Calculated properties

According to PBEsol, the band of the bend of OH bonded to Hf and Si (the lower in wavenumber of 2 such; one mode per cell) at the reacting site before the step (O)2HfCl2* + H2O → (O)2HfCl(OH)* + HCl (earlier: HfCl4 binds at O-H and loses Cl as HCl, then the grafted group loses Cl as HCl to another O-H) on a-SiO$_2$ (4.1 OH/nm²) (lateral cell size 1.5 nm²) (remark: not checked against measurements; one small patch, and a learned potential made the glass; less sure, as it couples to atoms that were held) has an infrared intensity I$_⊥$ (per cell, field perpendicular to the surface plane) of 10 km/mol.